DFT results

At the HISS level, an interstitial H defect in the near-interface region of a SiO2/4H-SiC(1-100) stack (1.8 Å into the amorphous SiO2 from interface 2, bonded to 1 O at charge +1, bonded to 1 O at charge -1) (remark: one site in one model; involves a charge that breaks a bond of the interface's own; the H stays a proton, with its electrons on the stack's own atoms; the same calculation in HSE06 missed its lab check) shows a +1/0 trap level above the valence band edge of 4H-SiC of 1.13 eV and a 0/-1 trap level above the valence band edge of 4H-SiC of 1.98 eV.